amorphous Ga-Zn oxide (Ga:Zn = 1:5), Zn atom (neighbours O at 1.93, 1.95, 1.97 and 2.07 Å; nearest metal Zn at 2.71 Å; 3.67 Å from the defect) at an O vacancy holding one H (charge 0; as H on metal; the missing O was bonded to 4 Zn; nearest metals Zn at 1.8 Å, Zn at 1.9 Å, Zn at 2.1 Å, Zn at 2.4 Å and Zn at 3.6 Å) by HSE06 on r2SCAN geometries (remark: a learned potential made the glass; this form is never the stable one in HSE06) -> N_s↑ − N_s↓ in the atom's PAW sphere 0.003 electrons, l = 1 projected spin population in the atom's PAW augmentation sphere 0.002 electrons, net spin of d character in the atom's projector augmented-wave sphere 0.000 electrons